Relaxed structures from a DFT study of these cases:
- C on O's site with added H near the interface of amorphous HfO2 on amorphous InGa3Zn2O8
- C on O's site near the interface of amorphous HfO2 on amorphous InGa3Zn2O8

They can include metastable forms and reference structures, such as a clean host or a free molecule. Learned potentials proposed many of the starting structures, and made any amorphous part.

A periodic cell (CGa30HHf40In10O159Zn20, charge +2, net moment 1 μB), relaxed in r2SCAN:
261
Lattice="11 0 0 0 11 0 0 0 25.96" pbc="T T T"
O 6.286 8.438 0.042
Ga 0.877 4.886 0.169
O 0.646 1.35 0.373
Ga 1.833 9.396 0.557
O 4.312 0.022 0.667
O 4.553 5.775 0.725
O 0.499 8.141 0.853
O 3.469 8.483 0.901
Zn 4.82 1.913 0.997
O 10.299 5.884 0.96
In 9.787 2.428 1.09
O 7.76 9.986 1.331
O 1.864 5.556 1.645
Zn 7.337 0.858 1.734
O 7.226 5.853 1.711
Zn 7.101 8.011 1.806
In 9.833 9.833 1.851
Zn 5.74 4.589 2.035
O 1.082 10.395 1.965
Ga 1.448 1.3 2.107
O 6.332 2.647 2.114
Ga 4.526 9.771 2.071
O 3.205 2.044 2.204
O 0.669 3.08 2.337
Ga 0.569 6.825 2.263
In 3.521 6.78 2.449
O 9.028 7.797 2.384
O 9.368 0.914 2.542
Ga 8.933 5.74 2.526
Zn 2.624 3.895 2.599
O 9.126 3.802 2.7
O 5.261 8.075 2.881
O 5.819 0.046 2.982
O 1.79 7.887 3.134
O 4.279 4.876 3.328
O 3.382 10.162 3.47
Zn 7.625 2.916 3.576
O 10.674 5.884 3.592
Zn 4.11 0.964 3.692
Ga 10.927 4.065 3.726
Ga 1.562 9.673 3.763
O 1.184 0.849 4.035
O 10.368 9.637 3.995
O 8.256 6.061 4.331
Ga 6.765 10.594 4.47
In 10.12 0.741 4.619
O 1.984 4.163 4.561
In 9.145 7.948 4.563
Ga 5.523 7.844 4.727
O 7.16 8.836 4.69
O 3.454 6.81 4.875
O 8.044 0.885 5.012
O 6.739 3.571 5.082
Ga 3.613 4.997 5.129
O 10.496 2.973 5.157
O 3.87 1.841 5.32
In 1.882 2.241 5.439
Ga 7.318 5.197 5.602
O 1.625 9.263 5.601
O 5.9 6.351 5.714
O 5.882 0.054 6.034
Zn 5.27 2.818 6.123
Ga 2.751 7.95 6.096
O 4.596 8.595 6.33
O 10.72 0.291 6.643
O 9.733 7.922 6.564
Zn 0.024 9.363 6.733
Ga 7.41 0.885 6.801
O 4.15 4.34 6.792
Ga 10.579 3.542 6.947
H 2.119 0.088 7.053
Ga 4.674 10.27 7.185
O 1.246 2.825 7.293
O 8.057 5.172 7.32
Zn 5.645 7.192 7.413
O 10.688 5.274 7.48
O 6.473 2.258 7.56
Ga 9.237 6.595 7.743
O 9.354 2.425 7.763
O 2.057 7.531 7.762
C 2.879 10.812 7.79
O 8.324 10.744 7.939
Ga 9.944 0.671 8.287
O 7.371 7.591 8.325
Zn 1.047 6.017 8.587
In 7.848 3.533 8.71
Ga 4.418 4.469 8.691
O 5.785 10.331 8.68
Zn 2.193 2.3 8.763
O 4.616 6.364 8.806
O 0.365 9.683 8.79
Ga 2.121 9.05 8.906
Ga 7.418 9.363 8.948
O 2.696 0.348 9.015
Zn 5.623 1.336 9.19
O 4.065 2.695 9.183
O 10.206 6.926 9.45
O 6.149 4.45 9.657
O 3.75 8.733 9.705
O 2.444 5.226 9.753
O 7.312 1.864 10.036
In 6.399 6.522 10.146
O 9.998 0.925 10.158
Ga 3.322 6.919 10.223
Ga 10.576 8.72 10.15
O 8.834 9.343 10.247
O 1.555 7.84 10.549
O 1.565 2.352 10.606
O 8.773 4.194 10.609
O 6.415 8.721 10.642
Ga 4.869 9.744 10.774
O 5.098 0.553 10.993
Ga 9.673 5.91 11.02
Ga 8.323 0.724 11.057
Zn 0.663 0.572 11.249
In 3.56 1.789 11.283
Ga 1.824 4.14 11.273
O 8.087 6.771 11.291
Zn 6.979 3.402 11.409
O 0.114 4.777 11.473
O 4.672 6.54 11.48
O 3.553 3.769 11.836
Ga 7.926 8.617 11.818
O 0.114 9.581 11.861
In 9.873 3.032 12.075
Ga 1.129 7.968 12.434
O 7.963 10.498 12.4
O 8 1.996 12.527
Ga 4.557 5.082 12.547
O 4.371 9.264 12.494
O 10.513 6.965 12.63
O 2.405 0.656 12.657
O 10.708 1.29 12.847
O 6.158 4.244 12.871
O 2.174 6.361 12.908
O 1.303 3.546 13.257
Zn 10.053 10.428 13.347
Zn 5.728 8.504 13.524
O 7.55 8.08 13.551
Zn 3.174 10.113 13.647
O 9.665 4.223 13.741
Hf 0.37 5.371 13.72
Hf 1.411 1.753 14.12
O 1.843 8.579 14.14
Hf 7.323 0.835 14.167
O 4.342 5.315 14.399
O 5.614 2.05 14.715
Zn 8.427 6.839 14.724
Hf 3.1 6.934 14.767
O 8.819 10.676 14.868
Hf 5.842 4.069 14.962
O 0.475 10.94 15.036
O 4.808 7.989 15.107
O 5.988 10.572 15.21
O 8.342 2.175 15.346
O 7.476 5.118 15.363
O 1.665 5.557 15.356
O 10.145 5.951 15.432
O 2.858 2.313 15.454
O 3.149 10.584 15.504
O 0.114 2.421 15.587
Hf 9.278 4.014 15.794
Hf 9.87 0.887 16.11
Hf 4.514 0.96 16.126
Hf 1.377 9.522 16.22
O 7.76 7.664 16.398
Hf 6.095 8.909 16.545
O 2.511 7.685 16.628
O 10.856 8.102 16.698
O 5.515 4.105 16.948
Hf 0.676 6.252 17.045
Hf 1.798 3.081 17.1
O 10.969 4.195 17.095
O 10.245 10.42 17.474
O 5.934 1.3 17.558
O 8.457 4.42 17.619
O 5.369 7.307 17.657
Hf 6.873 5.793 17.765
Hf 9.101 8.529 17.789
O 7.508 9.823 17.847
O 9.463 1.895 17.87
O 3.505 2.004 17.858
O 4.874 9.875 17.887
O 2.152 10.111 17.906
O 2.19 4.889 18.011
O 1.034 1.805 18.422
Hf 3.58 8.192 18.456
Hf 5.299 2.977 18.724
O 8.216 6.933 18.801
Hf 10.023 3.722 18.913
O 10.732 5.852 18.893
O 1.599 7.612 19.022
Hf 6.407 0.076 19.216
Hf 10.068 0.47 19.238
Hf 2.683 0.578 19.295
O 6.048 4.921 19.357
O 10.104 8.551 19.557
O 3.767 6.564 19.698
O 6.912 2.202 19.754
Hf 1.754 5.702 19.918
O 4.634 1.002 19.961
O 3.246 9.523 20.103
O 8.354 10.892 20.116
O 8.822 4.588 20.247
O 0.778 10.891 20.174
O 0.706 3.949 20.283
O 9.876 2.137 20.431
O 4.246 3.508 20.403
Hf 9.457 6.556 20.479
Hf 0.941 8.863 20.557
O 6.144 9.822 20.902
O 2.375 1.7 21.079
Hf 4.732 5.403 21.143
Hf 7.595 3.316 21.3
O 0.396 6.859 21.285
O 8.084 7.762 21.361
Hf 0.561 2.339 21.522
O 2.636 5.613 21.741
Hf 8.088 9.706 21.812
Hf 4.381 9.112 21.86
O 10.282 9.546 21.934
Hf 4.225 2.076 21.975
O 6.63 4.966 21.952
O 5.298 7.243 22.009
O 2.296 8.486 22.146
O 4.245 0.03 22.514
O 6.239 2.186 22.502
O 9.122 5.744 22.482
O 8.716 2.845 22.922
O 4.253 4.023 22.883
Hf 7.23 6.734 22.949
O 0.491 3.516 23.122
Hf 1.647 6.807 23.075
O 0.452 0.976 23.217
O 7.158 8.779 23.486
O 8.672 10.814 23.498
Hf 10.671 10.203 23.752
Hf 9.673 4.404 23.86
O 3.183 1.77 24.008
O 0.346 8.255 23.969
O 4.288 8.98 24.01
Hf 7.127 2.237 24.412
O 3.114 6.396 24.407
O 0.314 5.831 24.506
O 5.806 6.006 24.455
Hf 3.947 10.919 24.555
O 6.101 0.361 24.709
Hf 1.29 2.214 24.656
O 8.464 6.691 24.743
Hf 4.156 4.514 24.771
O 8.038 3.989 25.036
O 1.95 10.347 24.965
Hf 7.513 9.982 25.153
Hf 4.646 7.502 25.338
O 5.441 3.041 25.411
Hf 10.203 7.405 25.39
O 10.681 3.529 25.529
O 2.343 3.858 25.473
O 9.614 9.461 25.499
Zn 7.222 5.549 25.795
O 8.248 1.346 25.907

A periodic cell (CGa30HHf40In10O159Zn20, charge +2, net moment 1 μB), relaxed in r2SCAN:
261
Lattice="11 0 0 0 11 0 0 0 25.96" pbc="T T T"
O 6.326 8.401 0.022
O 8.165 1.513 0.073
Ga 0.87 4.898 0.15
O 0.806 1.33 0.29
Ga 1.811 9.423 0.5
O 4.196 0.184 0.576
Zn 4.429 2.119 0.7
O 4.498 5.832 0.762
O 3.477 8.575 0.946
O 10.298 5.938 0.957
O 0.338 8.377 0.957
In 9.799 2.409 1.07
Zn 6.857 0.896 1.422
O 7.675 10.102 1.379
O 1.825 5.666 1.606
O 7.17 5.803 1.669
In 9.714 9.779 1.775
Zn 6.967 8.045 1.85
Zn 5.622 4.675 2.041
O 1.926 10.46 2.034
Ga 1.31 1.27 2.127
Ga 4.038 10.13 2.141
O 3.113 2.165 2.178
O 5.995 2.687 2.218
O 10.29 0.748 2.291
O 0.631 3.148 2.292
Ga 0.51 6.875 2.267
O 8.914 7.786 2.328
Zn 2.501 3.989 2.542
Ga 8.849 5.724 2.49
In 3.49 6.862 2.529
O 9.049 3.769 2.654
O 5.575 0.103 2.833
O 5.25 7.992 2.919
O 1.723 7.933 3.146
Zn 4.638 1.851 3.408
O 4.149 4.878 3.365
Zn 7.573 2.843 3.56
O 10.592 5.889 3.57
Ga 10.833 4.053 3.698
O 10.464 9.557 3.887
Ga 1.523 9.676 3.865
O 8.09 0.986 3.998
O 3.484 9.988 3.953
O 1.208 0.752 4.133
Ga 6.883 10.643 4.069
O 8.159 6.063 4.285
In 10.089 0.676 4.514
In 9.172 7.91 4.492
O 7.248 8.917 4.54
O 1.867 4.099 4.577
Ga 5.616 7.934 4.698
O 3.212 6.795 4.904
O 10.386 2.865 5.042
O 6.532 3.606 4.978
Ga 3.429 5.04 5.135
O 3.902 1.657 5.213
In 1.885 2.205 5.418
Ga 7.168 5.21 5.525
O 5.932 0.073 5.61
Ga 4.096 10.618 5.563
O 5.832 6.447 5.742
O 1.664 9.359 5.755
O 4.57 8.735 6.148
Zn 5.155 2.931 6.155
Ga 2.766 7.967 6.185
O 9.734 7.879 6.485
O 10.218 0.072 6.561
Ga 10.441 3.405 6.82
O 3.962 4.369 6.782
Zn 0.03 9.304 6.812
O 1.032 2.516 7.249
O 8.034 5.069 7.17
O 10.679 5.163 7.165
Ga 6.491 0.46 7.275
Zn 5.586 7.413 7.386
H 3.638 1.125 7.522
Ga 9.23 6.467 7.545
O 6.209 2.222 7.602
C 3.741 0.041 7.686
O 9.162 2.449 7.704
O 2.11 7.401 7.796
Ga 9.562 0.696 8.139
O 4.965 10.708 8.144
O 7.884 10.677 8.127
O 7.408 7.464 8.2
Zn 0.97 5.872 8.325
In 7.665 3.56 8.642
Ga 4.112 4.66 8.726
O 0.566 9.651 8.702
O 4.558 6.653 8.828
Ga 2.335 10.249 8.863
Zn 1.685 2.518 8.985
Ga 7.747 9.056 8.995
O 3.654 2.878 9.143
O 10.225 6.778 9.193
Zn 5.328 1.921 9.416
O 5.93 4.54 9.45
Ga 2.902 7.347 9.543
O 2.424 5.407 9.609
O 3.459 9.106 9.84
O 1.923 0.701 9.929
O 9.774 0.829 9.979
O 7.136 2.057 10.112
In 6.271 6.537 10.149
Ga 10.875 8.573 10.051
O 9.099 9.119 10.239
O 6.43 8.893 10.345
O 8.83 4.128 10.444
O 1.103 3.078 10.719
Ga 9.536 5.827 10.691
O 1.364 7.637 10.679
O 4.789 0.681 10.767
Ga 4.861 9.864 10.837
Zn 0.401 0.335 11.022
Ga 8.227 0.88 11.024
O 8.074 6.8 11.138
In 3.165 1.902 11.267
Ga 1.831 4.726 11.418
Zn 7.294 3.478 11.605
O 3.523 3.932 11.707
O 10.968 5.262 11.687
O 5.025 6.651 11.825
Ga 7.956 8.719 11.754
O 0.179 9.532 11.88
In 10.269 3.091 12.043
O 7.678 10.581 12.195
O 8.318 2.029 12.513
Ga 4.68 5.023 12.532
Ga 1.154 7.963 12.554
O 4.746 9.408 12.562
O 10.958 1.204 12.72
O 6.241 4.158 12.944
O 2.13 6.234 12.871
O 2.771 0.815 12.97
O 1.242 3.615 13.294
Zn 5.725 7.899 13.259
O 10.596 7.327 13.42
O 7.624 8.112 13.422
Zn 10.388 10.37 13.443
Zn 3.485 10.134 13.704
O 9.672 4.164 13.808
Hf 0.262 5.441 13.885
Hf 7.372 0.746 14.096
Hf 1.482 1.816 14.118
O 2.129 8.567 14.088
O 4.33 5.2 14.387
Zn 8.926 7.301 14.604
O 5.679 1.999 14.68
O 8.934 10.64 14.699
Hf 3.177 6.856 14.761
Hf 5.819 3.995 15.021
O 4.92 7.876 15.009
O 0.577 10.864 15.046
O 8.376 2.081 15.342
O 6.111 10.586 15.278
O 1.673 5.575 15.398
O 2.919 2.336 15.499
O 7.407 5.024 15.574
O 10.1 5.881 15.629
O 3.309 10.509 15.587
O 0.205 2.306 15.668
Hf 9.204 3.98 15.84
Hf 9.902 0.832 16.087
Hf 4.579 0.97 16.113
O 7.929 7.802 16.205
Hf 1.543 9.456 16.181
Hf 6.169 8.843 16.444
O 2.662 7.644 16.622
O 10.975 8.085 16.682
O 5.423 3.97 16.995
Hf 1.806 3.006 17.137
O 10.982 4.12 17.122
Hf 0.701 6.199 17.095
O 10.187 10.373 17.468
O 5.948 1.229 17.583
O 5.474 7.195 17.577
O 8.46 4.28 17.728
Hf 9.145 8.493 17.741
Hf 6.887 5.651 17.763
O 9.502 1.837 17.857
O 3.499 1.901 17.883
O 4.959 9.729 17.931
O 7.526 9.732 17.854
O 2.154 10.056 17.921
O 2.209 4.821 18.029
Hf 3.683 8.095 18.435
O 1.038 1.746 18.502
O 8.255 6.861 18.705
Hf 5.285 2.874 18.763
Hf 10.05 3.658 18.925
O 10.765 5.786 18.928
O 1.658 7.525 19.002
Hf 10.092 0.422 19.217
Hf 6.419 10.963 19.18
Hf 2.691 0.51 19.302
O 6.104 4.791 19.392
O 10.146 8.476 19.542
O 3.836 6.468 19.658
O 6.92 2.123 19.777
Hf 1.789 5.63 19.928
O 4.641 0.956 19.974
O 3.275 9.435 20.096
O 8.372 10.829 20.085
O 0.786 10.82 20.187
O 0.75 3.895 20.305
O 8.879 4.553 20.303
O 9.872 2.083 20.433
O 4.195 3.472 20.399
Hf 9.472 6.539 20.452
Hf 0.986 8.8 20.504
O 6.148 9.776 20.892
O 2.38 1.617 21.106
Hf 4.759 5.352 21.132
Hf 7.6 3.287 21.258
O 0.41 6.831 21.286
O 8.07 7.737 21.321
Hf 0.567 2.28 21.5
O 2.669 5.641 21.753
Hf 4.403 9.071 21.846
Hf 8.099 9.687 21.78
O 10.262 9.511 21.937
Hf 4.227 2.034 21.951
O 6.645 4.94 21.968
O 5.305 7.207 21.974
O 2.288 8.495 22.161
O 6.229 2.182 22.51
O 9.133 5.778 22.506
O 4.278 10.996 22.504
O 8.716 2.812 22.903
O 4.244 4.007 22.858
Hf 7.22 6.726 22.92
O 0.496 3.515 23.076
Hf 1.633 6.826 23.065
O 0.438 0.973 23.218
O 7.104 8.783 23.426
O 8.641 10.822 23.484
Hf 10.655 10.198 23.724
Hf 9.701 4.38 23.797
O 3.202 1.756 23.987
O 0.331 8.255 24.008
O 4.319 8.95 24.014
Hf 7.129 2.275 24.373
O 3.094 6.442 24.427
O 0.293 5.838 24.51
O 5.771 6.039 24.455
Hf 3.906 10.875 24.51
Hf 1.319 2.24 24.612
Hf 4.148 4.6 24.698
O 8.422 6.797 24.745
O 6.125 0.384 24.776
O 8.027 4.052 24.939
O 1.931 10.265 24.862
Hf 7.472 9.914 25.09
O 5.441 3.131 25.365
Hf 10.161 7.412 25.395
Hf 4.629 7.528 25.415
O 10.683 3.528 25.515
O 2.367 3.885 25.468
O 9.529 9.472 25.465
Zn 7.213 5.576 25.756

A periodic cell (CGa30HHf40In10O159Zn20, net moment 1 μB), relaxed in r2SCAN:
261
Lattice="11 0 0 0 11 0 0 0 25.96" pbc="T T T"
O 6.252 8.427 0.016
Ga 0.828 4.889 0.153
O 0.654 1.337 0.352
Ga 1.81 9.394 0.564
O 4.153 10.996 0.673
Zn 4.715 1.884 0.766
O 4.489 5.792 0.752
O 10.265 5.89 0.93
O 0.388 8.221 0.887
O 3.426 8.503 0.999
In 9.767 2.461 1.083
O 7.71 10 1.293
O 1.8 5.604 1.625
Zn 7.328 0.894 1.692
O 7.155 5.872 1.685
Zn 7.052 8.045 1.788
In 9.804 9.818 1.774
O 1.197 10.425 1.98
Ga 1.439 1.316 2.11
O 3.167 2.113 2.066
Zn 5.708 4.595 2.053
O 6.13 2.619 2.209
Ga 4.399 9.889 2.202
O 0.58 3.092 2.273
Ga 0.487 6.837 2.258
O 8.98 7.8 2.35
O 9.45 0.852 2.405
Zn 2.522 3.914 2.487
O 8.975 3.799 2.619
Ga 8.839 5.716 2.552
In 3.466 6.765 2.581
O 5.734 0.113 2.867
O 5.207 8.137 2.914
O 1.708 7.908 3.142
O 4.177 4.788 3.259
Zn 4.704 1.853 3.394
O 10.573 5.862 3.566
O 3.324 10.247 3.735
Zn 7.721 2.9 3.799
Ga 10.969 4.055 3.762
Ga 1.402 9.674 3.774
O 10.37 9.649 3.92
O 1.105 0.868 4.041
O 8.087 6.17 4.296
Ga 6.792 10.779 4.335
O 1.772 3.969 4.521
In 9.127 7.987 4.524
In 10.01 0.777 4.567
O 7.22 9.035 4.636
O 7.949 1.117 4.666
Ga 5.655 7.984 4.715
O 3.167 6.479 4.83
O 3.924 2.488 4.992
O 10.172 2.985 5.035
O 6.545 3.771 5.014
Ga 3.483 4.678 5.075
In 1.95 2.035 5.535
Ga 7.155 5.35 5.635
O 1.599 9.195 5.601
Ga 3.78 10.433 5.557
O 5.553 0.159 5.654
O 5.931 6.678 5.922
O 4.317 8.675 5.906
Ga 2.624 7.719 6
Zn 5.324 2.913 6.262
O 9.691 7.971 6.509
O 10.569 0.278 6.575
Ga 10.418 3.552 6.781
O 4.124 4.439 6.826
Zn 0.034 9.366 6.778
C 2.988 0.316 7.106
O 10.648 5.316 7.114
O 1.101 2.849 7.217
O 8.079 5.056 7.209
Ga 6.479 0.178 7.269
H 3.469 1.238 7.462
Zn 5.516 7.812 7.494
O 6.257 1.983 7.633
Ga 9.178 6.569 7.625
O 2.075 7.36 7.704
O 9.288 2.538 7.791
O 8.16 10.729 7.963
Ga 9.692 0.764 8.13
O 5.896 9.659 8.101
Zn 0.966 5.852 8.314
O 7.538 7.402 8.357
In 7.698 3.526 8.662
Ga 4.165 4.726 8.697
O 0.519 9.684 8.681
Ga 2.276 10.391 8.698
O 4.579 6.718 8.851
Ga 7.604 9.174 8.925
Zn 1.681 2.591 8.96
O 3.681 2.925 9.161
O 10.276 6.803 9.248
Zn 5.35 1.917 9.365
O 5.974 4.546 9.43
Ga 2.888 7.418 9.432
O 2.432 5.448 9.592
O 3.446 9.209 9.56
O 1.902 0.758 9.892
O 9.821 0.911 10.017
Ga 10.83 8.599 10.019
In 6.37 6.549 10.104
O 7.129 2.091 10.18
O 9.044 9.179 10.214
O 8.881 4.131 10.482
O 6.454 8.821 10.491
O 4.755 0.607 10.589
O 1.413 7.736 10.647
O 1.143 3.122 10.729
Ga 9.574 5.843 10.723
Ga 4.837 9.795 10.693
Zn 0.426 0.327 11.015
Ga 8.259 0.897 11.027
In 3.204 1.916 11.188
O 8.129 6.771 11.252
Ga 1.885 4.783 11.372
Zn 7.365 3.507 11.649
O 3.538 3.939 11.732
O 0.024 5.283 11.702
Ga 7.969 8.732 11.729
O 5.131 6.603 11.814
O 0.163 9.544 11.879
In 10.33 3.087 12.02
O 7.662 10.634 12.221
O 4.535 9.294 12.405
O 8.397 2.038 12.535
Ga 4.742 5.004 12.514
Ga 1.178 7.988 12.519
O 0.045 1.213 12.743
O 2.155 6.266 12.858
O 2.889 0.891 12.953
O 6.263 4.101 12.995
Zn 5.711 7.948 13.173
O 1.271 3.628 13.345
O 10.622 7.346 13.416
O 7.605 8.208 13.431
Zn 10.417 10.386 13.446
Zn 3.492 10.156 13.655
O 9.707 4.164 13.808
Hf 0.284 5.454 13.873
Hf 7.43 0.758 14.088
Hf 1.565 1.84 14.105
O 2.124 8.574 14.094
O 4.33 5.204 14.374
Zn 8.952 7.389 14.545
O 5.737 1.993 14.711
Hf 3.197 6.87 14.73
O 8.969 10.651 14.716
Hf 5.774 3.987 15.045
O 4.94 7.896 14.964
O 0.588 10.818 15.044
O 8.461 2.1 15.35
O 6.139 10.579 15.268
O 1.687 5.604 15.389
O 3.021 2.379 15.501
O 3.328 10.523 15.543
O 7.364 5.029 15.6
O 10.1 5.91 15.62
O 0.365 2.22 15.735
Hf 9.165 4.04 15.815
Hf 9.955 0.836 16.101
Hf 4.609 0.957 16.106
O 7.966 7.832 16.172
Hf 1.577 9.436 16.154
Hf 6.185 8.825 16.409
O 2.706 7.641 16.616
O 0.002 8.088 16.696
O 5.421 3.954 17.039
Hf 1.832 2.984 17.136
O 10.971 4.106 17.086
Hf 0.695 6.185 17.08
O 10.156 10.365 17.485
O 5.956 1.203 17.599
O 5.491 7.167 17.558
O 8.459 4.263 17.736
Hf 9.148 8.48 17.736
Hf 6.868 5.609 17.8
O 9.527 1.82 17.877
O 3.507 1.872 17.887
O 4.964 9.697 17.915
O 7.515 9.694 17.873
O 2.172 10.068 17.897
O 2.196 4.812 18.024
Hf 3.699 8.072 18.431
O 1.059 1.761 18.537
O 8.247 6.842 18.7
Hf 5.278 2.833 18.792
Hf 10.063 3.64 18.913
O 10.762 5.77 18.919
O 1.668 7.515 19.001
Hf 10.077 0.401 19.24
Hf 6.411 10.927 19.187
Hf 2.686 0.494 19.305
O 6.122 4.742 19.442
O 10.142 8.45 19.546
O 3.846 6.433 19.657
O 6.921 2.094 19.782
Hf 1.784 5.619 19.92
O 4.635 0.931 19.982
O 3.274 9.414 20.093
O 8.356 10.806 20.095
O 0.786 10.79 20.178
O 0.747 3.89 20.319
O 8.889 4.532 20.306
O 9.882 2.065 20.44
O 4.196 3.445 20.433
Hf 9.459 6.525 20.455
Hf 0.979 8.776 20.504
O 6.128 9.759 20.908
O 2.376 1.593 21.125
Hf 7.567 3.296 21.249
Hf 4.734 5.332 21.175
O 0.402 6.805 21.279
O 8.051 7.72 21.326
Hf 0.569 2.272 21.511
O 2.659 5.618 21.751
Hf 8.081 9.669 21.799
Hf 4.377 9.059 21.865
O 10.242 9.504 21.934
Hf 4.209 2.016 21.997
O 6.623 4.933 22.001
O 5.281 7.196 21.993
O 2.275 8.469 22.153
O 6.215 2.155 22.496
O 9.115 5.777 22.515
O 4.236 10.975 22.532
O 8.692 2.816 22.884
O 4.221 3.983 22.902
Hf 7.202 6.727 22.95
O 0.491 3.486 23.094
Hf 1.621 6.798 23.072
O 0.426 0.955 23.23
O 7.097 8.779 23.448
O 8.626 10.812 23.485
Hf 10.643 10.178 23.735
Hf 9.679 4.36 23.792
O 3.171 1.725 24.037
O 0.318 8.232 23.971
O 4.253 8.92 24.027
Hf 7.118 2.253 24.376
O 3.071 6.396 24.427
O 0.273 5.818 24.486
O 5.751 6.018 24.47
Hf 3.885 10.845 24.553
Hf 1.274 2.204 24.655
O 6.042 0.371 24.762
Hf 4.124 4.546 24.767
O 8.387 6.785 24.762
O 1.892 10.277 24.929
O 8.014 4.029 24.955
Hf 7.458 9.964 25.123
O 5.448 3.087 25.388
Hf 10.156 7.391 25.38
Hf 4.59 7.49 25.431
O 10.653 3.518 25.492
O 2.314 3.865 25.471
O 9.564 9.464 25.463
Zn 7.203 5.555 25.776
O 8.2 1.414 25.906
